compound	symmetry	functional	result
Ga8Mo3	C2/m	r2SCAN	ε″ (interband, 0.5 eV) 8.9; ε″ (interband, 0.75 eV) 9.0; ε″ (interband, 1 eV) 10; ε″ (interband, 1.25 eV) 12; ε″ (interband, 1.5 eV) 14; ε″ (interband, 2 eV) 19
Zn3Er	Pnma	r2SCAN	ε″ (interband, 3 eV) 15; ε″ (interband, 5 eV) 7.0
MnYb2S4	Fd-3m	r2SCAN	ε″ (interband, 0.5 eV) 20; ε″ (interband, 0.75 eV) 11; ε″ (interband, 1 eV) 3.6; ε″ (interband, 1.25 eV) 2.9; ε″ (interband, 1.5 eV) 2.2; ε″ (interband, 2 eV) 2.1
Pt2YCa	Amm2	r2SCAN	ε″ (interband, 3 eV) 14; ε″ (interband, 5 eV) 6.5
ZrCl	R-3m	r²SCAN+rVV10	ε″ (interband, 3 eV) 9.2; ε″ (interband, 5 eV) 5.1
YSc2MgC	P4/mmm	r2SCAN	ε″ (interband, 3 eV) 11; ε″ (interband, 5 eV) 7.4
ZnFe3Nb2	P63/mmc	r2SCAN	ε″ (interband, 3 eV) 18; ε″ (interband, 5 eV) 8.3
Ga4CuRh3Y2	P-4m2	r2SCAN	ε″ (interband, 0.5 eV) 86; ε″ (interband, 0.75 eV) 57; ε″ (interband, 1 eV) 34; ε″ (interband, 1.25 eV) 30; ε″ (interband, 1.5 eV) 20; ε″ (interband, 2 eV) 12
Pt2SrGe	Pnma	r2SCAN	ε″ (interband, 0.5 eV) 49; ε″ (interband, 0.75 eV) 28; ε″ (interband, 1 eV) 17; ε″ (interband, 1.25 eV) 16; ε″ (interband, 1.5 eV) 16; ε″ (interband, 2 eV) 16
V2Os2Al	I4/mmm	r2SCAN	ε″ (interband, 3 eV) 38; ε″ (interband, 5 eV) 13
AlInCu2Pt2Ti2	P-4m2	r2SCAN	ε″ (interband, 3 eV) 12; ε″ (interband, 5 eV) 13
V6Mo5Sb	Immm	r2SCAN	ε″ (interband, 3 eV) 26; ε″ (interband, 5 eV) 13
Au4Al	Cmmm	r2SCAN	ε″ (interband, 0.5 eV) 78; ε″ (interband, 0.75 eV) 56; ε″ (interband, 1 eV) 48; ε″ (interband, 1.25 eV) 30; ε″ (interband, 1.5 eV) 17; ε″ (interband, 2 eV) 11
Zn11CuCa	C2/m	r2SCAN	ε″ (interband, 0.5 eV) 122; ε″ (interband, 0.75 eV) 70; ε″ (interband, 1 eV) 47; ε″ (interband, 1.25 eV) 30; ε″ (interband, 1.5 eV) 28; ε″ (interband, 2 eV) 26
Mg2CrH6	Fm-3m	r2SCAN	ε″ (interband, 0.5 eV) 7.9; ε″ (interband, 0.75 eV) 1.0; ε″ (interband, 1 eV) 0.23; ε″ (interband, 1.25 eV) 0.06; ε″ (interband, 1.5 eV) 0.02; ε″ (interband, 2 eV) 0.00
AlAuSr	P63/mmc	r2SCAN	ε″ (interband, 3 eV) 2.2; ε″ (interband, 5 eV) 4.8